Sr3V2O8 in R-3m, +0.75% uniaxial strain along [1-100]
functional: DFT (r2SCAN)
remark: doubtful
mean electron effective mass: 2.20 electron masses

stibnite Sb2S3 in Pnma, -0.75% biaxial strain in the (100) plane
functional: r2SCAN+D3(BJ)
mean electron effective mass: 0.41 electron masses

Mg2PbZnTe4 in Pm
functional: DFT (PBEsol)
mean electron effective mass: 0.43 electron masses

monoclinic C$_2$H$_{12}$Ga$_2$N$_2$ in P2$_1$/c, no. 14, pressurized to 4 GPa
functional: rVV10
mean electron effective mass: 1.43 electron masses

monoclinic Cs$_3$PSeS$_2$ in Cc, no. 9
functional: PBEsol+D3
mean electron effective mass: 0.68 electron masses

rhombohedral In$_2$ScB$_2$N$_5$ in R3m, no. 160, with the lattice vectors of In$_2$GaB$_2$N$_5$
functional: DFT (r2SCAN)
mean electron effective mass: 0.30 electron masses

orthorhombic Ba$_3$Ti$_2$O$_7$ in Imm2, no. 44, -2% (010) biaxial strain
functional: DFT (r2SCAN)
mean electron effective mass: 0.66 electron masses

Rb2KAu3Bi2 in R-3m
functional: DFT (r2SCAN)
mean electron effective mass: 0.32 electron masses

monoclinic ordered Hf$_{0.8}$Zr$_{0.2}$S$_2$ in C2/m, no. 12, applied [010]–[001] shear of +3%
functional: DFT (LDA)
remark: doubtful
mean electron effective mass: 0.53 electron masses

Sr2Ge3O8 in C2/m
functional: DFT (LDA)
mean electron effective mass: 0.35 electron masses

C10H18Br2N4O2Sn in P-1
functional: HSE06+D3(BJ)
mean electron effective mass: 1.99 electron masses

monoclinic CdHgZn$_6$Te$_8$ in Cm, no. 8, uniaxial strain ∥ [010]: +1.5%
functional: DFT (PBEsol)
mean electron effective mass: 0.06 electron masses